Calculated properties

r2SCAN+rVV10 gives the reaction O-Hf(NEtMe)3* + O → O-HfO(NEtMe)2* + NEtMe (ligand's substitution by a radical; following O-H* + Hf(NEtMe)4 → O-Hf(NEtMe)3* + HNEtMe; the grafted Hf is bonded to two O of the surface) on monoclinic HfO2(-111) with hydroxyl coverages of 2.3 OH/nm² (terminal) and 2.3 OH/nm² (bridging) (1.31 nm² cell) (remark: not checked against measurements; an electron probably moves on adsorption; its electronic state is in doubt; the surface has already gained unpaired spins) a pre-reaction adsorption energy, negative when bound of -1.94 eV.

PBEsol on HSE06 geometries gives substitutional Ir on the Si site (Ir_{Si}) in low quartz (SiO2) (charge -2, spin 1/2, about C1 symmetry, nucleus: Si with 4 O at 1.58 to 1.64 Å, 3.04 Å from the atom with the most spin) a local spin population from Voronoi analysis of 0.004 electrons.